(1 2 0)-oriented Ca8Cr7VO32 surface in I222; the study of adsorption in BEEF-vdW (on RPBE's structures); BEEF-vdW error estimate for E_ads(H) 0.11 eV
IrPd21Ge8Te6 in Cm, (001) surface, slab: large; the study of adsorption in BEEF-vdW (on RPBE's structures); BEEF-vdW error estimate for E_ads(H) 0.09 eV; BEEF-vdW error estimate for E_ads(S) 0.23 eV; spread of the difference between the H* and S* binding energies across the BEEF-vdW ensemble 0.19 eV
Pt18Te17 in Cm, (001) surface, slab: large; the study of adsorption in BEEF-vdW (on RPBE's structures); BEEF-vdW error estimate for E_ads(H) 0.15 eV; σ(E_ads) of OOH from the BEEF-vdW ensemble 0.46 eV; BEEF-vdW ensemble uncertainty in the adsorption energy difference between H and OOH 0.34 eV
BiNb11Te16 in Pm, (001) surface, slab: large; the study of adsorption in BEEF-vdW (on RPBE's structures); BEEF-vdW error estimate for E_ads(H) 0.08 eV; BEEF-vdW error estimate for E_ads(N) 0.19 eV; spread of the difference between the H* and N* binding energies across the BEEF-vdW ensemble 0.15 eV